First-principles data

formula  symmetry  case  functional  result
Bi₂CaSiO₆  R3, #146  -  SCAN  electron effective mass 0.75 m_e
Sc2GeO4  R-3m  at 4.5 GPa  HSE06 hybrid DFT  theoretical energy band gap 3.11 eV
GaSrSiH  P3m1, #156  +2.4% (101̄0) biaxial strain, out-of-plane dimension fixed  rev-vdW-DF2  electron effective mass 0.26 m_e
BiTi₇  I4/mmm, #139  +1.5% (110) biaxial strain  MACE-MPA-0 (machine-learned potential)  V/N 18.3 Å^3/atom
AgLaSeSO₈  P3m1, #156  -  GW (G0W0 from r²SCAN)  theoretical direct band gap 6.016 eV
SnPt₄Sc₅  P4/mmm, #123  -  MS-B86bl  V/N 19.0 Å^3/atom
CuSnBi  R-3m  at 6 GPa  HISS  V/N 22.5 Å^3/atom
AgCuPt₂Mn₄  C222, #21  +3% (001) biaxial strain, out-of-plane dimension fixed  r2SCAN meta-GGA  mean density of states in a window of roughly ±0.2 eV centred on EF 0.370 states/eV per atom; largest atomic spin magnetic moment 3.890 μB